Q: What does r2SCAN + Boltzmann transport with a constant mean free path give for SrNi2Ge in P63/mmc (r2SCAN structure) (remark: not checked against measurements)?
A: The [ρ(B) − ρ(0)]/ρ(0) (orbital, B ⊥ J, mean of three axes, Bλ = 100 T nm) is 0.99 %, the [ρ(B) − ρ(0)]/ρ(0) (orbital, B ⊥ J, mean of three axes, Bλ = 1000 T nm) is 18 %, the orbital contribution to the longitudinal magnetoresistance at Bλ = 100 T nm, averaged over x, y and z is 0.43 % and the orbital contribution to the longitudinal magnetoresistance at Bλ = 1000 T nm, averaged over x, y and z is 3.9 %.

Task: estimate the LC-ωPBE-D3(BJ)/SMD//B3LYP-D4 with no outer waters result for the aqueous conversion of [Pb(NO3)2(H2O)2] (roughly pentagonal pyramidal, singlet, ligand bound by 4 O) to [Pb(NO3)2(H2O)4] (pentagonal pyramidal, singlet, ligand bound by 2 O) (balanced by liquid water; ligand, in any protonation state: nitrate) (remark: not checked against measurements; a structure keeps a stray imaginary mode).
Answer: change in standard Gibbs free energy at 25 °C 26.1 kJ mol⁻¹